Q: What does HSE give for Be on B's site next to a vacancy of N in h-BN in P63/mmc (at the measured lattice, charge -1, spin 1/2, about C2v symmetry, nucleus: B with 3 N at 1.43 to 1.44 Å, 2.47 Å from the atom with the most spin) (remark: in a test radical the isotropic part was over 25% off the all-electron value)?
A: The isotropic ¹¹B hyperfine coupling a is 4.39 MHz and the axial ¹¹B hyperfine coupling b (A∥ = a + 2b) is 3.43 MHz.